Computed values

Crystal	Space group	Method	Result
ordered Cs1.5K0.5CuP	Pm, #6	r2SCAN+rVV10	n(P 3p) per atom summed over filled states 4.6; centre of gravity of the occupied P 3p states with respect to the top of the valence band -1.77 eV
LaCu5Al7	Imm2, #44	r2SCAN meta-GGA	n(Al 3p) per atom summed over filled states 2.4; Al 3p-band center vs. EF (occupied states) -4.02 eV
C10H13BrO4S	P-1	r2SCAN+rVV10	n(C 2p) per atom summed over filled states 2.8; centre of gravity of the occupied C 2p states with respect to the top of the valence band -4.63 eV; n(H 1s) per atom summed over filled states 0.7; centre of gravity of the occupied H 1s states with respect to the top of the valence band -4.83 eV; n(O 2p) per atom summed over filled states 4.6; centre of gravity of the occupied O 2p states with respect to the top of the valence band -3.37 eV
LaCu3Fe4O12	Im-3, #204	r2SCAN+U	n(Fe 3d) per atom summed over filled states 5.6; centre of gravity of the occupied Fe 3d states with respect to the top of the valence band -5.58 eV; n(O 2p) per atom summed over filled states 5.0; centre of gravity of the occupied O 2p states with respect to the top of the valence band -2.93 eV
K2Fe(SeO4)2·2H2O	P-1	r2SCAN+U	n(Se 4p) per atom summed over filled states 1.4; centre of gravity of the occupied Se 4p states with respect to the top of the valence band -6.99 eV; n(O 2p) per atom summed over filled states 4.9; centre of gravity of the occupied O 2p states with respect to the top of the valence band -4.21 eV
YPdAgIn	F-43m, #216	r2SCAN meta-GGA	n(Y 4d) per atom summed over filled states 2.1; Y 4d-band center vs. EF (occupied states) -2.51 eV; n(Pd 4d) per atom summed over filled states 9.3; Pd 4d-band center vs. EF (occupied states) -2.97 eV; n(Ag 4d) per atom summed over filled states 9.7; Ag 4d-band center vs. EF (occupied states) -5.38 eV
KGeH3	P21/m	r2SCAN meta-GGA	n(K 3p) per atom summed over filled states 6.0; centre of gravity of the occupied K 3p states with respect to the top of the valence band -13.81 eV; n(Ge 4s) per atom summed over filled states 1.5; centre of gravity of the occupied Ge 4s states with respect to the top of the valence band -7.14 eV; n(Ge 4p) per atom summed over filled states 2.8; centre of gravity of the occupied Ge 4p states with respect to the top of the valence band -2.41 eV
C20H14O2S2	C2/c, #15	r2SCAN+rVV10	n(S 3p) per atom summed over filled states 3.6; centre of gravity of the occupied S 3p states with respect to the top of the valence band -3.91 eV
Ir5PdAl6	Cmmm, #65	r2SCAN meta-GGA	n(Ir 5d) per atom summed over filled states 8.2; Ir 5d-band center vs. EF (occupied states) -3.95 eV; n(Pd 4d) per atom summed over filled states 9.3; Pd 4d-band center vs. EF (occupied states) -4.61 eV; n(Al 3p) per atom summed over filled states 2.1; Al 3p-band center vs. EF (occupied states) -5.45 eV
ScHf4Co5	P4/mmm	r2SCAN meta-GGA	n(Sc 3d) per atom summed over filled states 1.9; Sc 3d-band center vs. EF (occupied states) -1.87 eV; n(Hf 5d) per atom summed over filled states 3.2; Hf 5d-band center vs. EF (occupied states) -2.60 eV; n(Co 3d) per atom summed over filled states 7.8; Co 3d-band center vs. EF (occupied states) -2.34 eV
ordered Ag3AuSe1.5S0.5	C2, #5	r2SCAN meta-GGA	n(Ag 4d) per atom summed over filled states 9.9; centre of gravity of the occupied Ag 4d states with respect to the top of the valence band -3.83 eV; n(Au 5d) per atom summed over filled states 9.6; centre of gravity of the occupied Au 5d states with respect to the top of the valence band -3.98 eV; n(Se 4p) per atom summed over filled states 4.8; centre of gravity of the occupied Se 4p states with respect to the top of the valence band -3.19 eV
Ca4MgAu	F-43m, #216	r2SCAN meta-GGA	n(Au 5d) per atom summed over filled states 9.9; Au 5d-band center vs. EF (occupied states) -4.87 eV